DFT results

Q: What does r2SCAN give for scheelite-type LuVO4 (I41/a)?
A: The electronic permittivity is 4.84, the ionic permittivity is 11.1, the refractive index is 2.20, the birefringence is 0.116, the reflectance below the gap is 0.141 and the electronic polarisability is 9.10 Å³ per formula unit.

Q: What does r2SCAN give for T2-phase Ta$_{5}$GeB$_{2}$?
A: The rms displacement along one axis at 298 K (Ta) is 0.047 Å, the rms displacement along one axis at 298 K (Ge) is 0.053 Å and the rms displacement along one axis at 298 K (B) is 0.067 Å.